With rev-vdW-DF2, we obtain for the reaction CH3CH2I* → C2H5* + I* on Ir(111) precovered with 7.8 CO per nm² (1.03 nm² cell) (remark: the barrier may be too high, as the path starts above the reactants' lowest state; the layer rearranges into a higher form than its reference, and a lower one may exist; further bonds break past the saddle) a C-I distance in the transition state (breaking bond) of 2.96 Å, a magnitude of the transition state's imaginary frequency (rigid slab) of 164 cm-1, a net Bader charge on the adsorbate in the transition state of 0.30 e and a zero-point correction to the forward barrier of -0.17 eV.
With rev-vdW-DF2, we obtain for the dissociation CH₃CH₂I* → C₂H₅* + I* on the Mo(110) surface precovered with 1.1 toluene molecules per nm² (cell cross-section 1.75 nm^2) (remark: further bonds break past the saddle) a C-I distance in the transition state (breaking bond) of 2.76 Å, a magnitude of the transition state's imaginary frequency (rigid slab) of 73 cm-1, a net Bader charge on the adsorbate in the transition state of -0.43 e and a zero-point correction to the forward barrier of -0.11 eV.